Simulation summary

formula  space group  system  theory  remark  migration barrier for diffusion in three dimensions (without zero-point energy) [eV]  migration barrier for diffusion in three dimensions (with zero-point energy from r2SCAN) [eV]
Ti2AlC  P63/mmc  H migration by the interstitial mechanism  PBEsol on rescaled r²SCAN geometries  not checked against measurements  1.92  1.97
NiSi  #62  interstitial helium diffusion, path involves Si kick-out, forming He_Si  PBEsol on rescaled r²SCAN geometries  not checked against measurements  1.29  1.23